Calculated properties

Compound; Space group; Case; Method; Remark; Surface energy [J/m²]
Pd2Ni3GeSi3; Amm2; (010) surface, 21.5 Å film; vdW-DF3-opt2; doubtful: it includes the strain energy of another functional's geometry; 1.78
TiMnFePt; F-43m; (110) surface, 4.2 Å film; PBEsol+SOC; doubtful; 2.16
(1 1 0)-oriented fluorite-type PtSn2 surface; -; 9.1 Å thick layer; HSE12s+SOC; doubtful: it includes the strain energy of another functional's geometry; 0.65
(1 0 0)-oriented orthorhombic Sc2Si3 surface; Fdd2; 6.7 Å thick layer; DFT (PBEsol); -; 1.31